1. Nd4Si2O7Te2S [I41/amd]: DFT (r2SCAN) elastic shear modulus 50 GPa, Young's modulus (Y) 129 GPa
2. Zn4FeAlO7 [P2/m]: r2SCAN+U elastic shear modulus 23 GPa, Young's modulus (Y) 61 GPa
3. Ti6MnCu4Cd2 [I4/mmm]: DFT (r2SCAN) elastic shear modulus 61 GPa, Young's modulus (Y) 158 GPa
4. magnesium selenide [P63/mmc]: r2SCAN+rVV10 elastic shear modulus 18 GPa, Young's modulus (Y) 48 GPa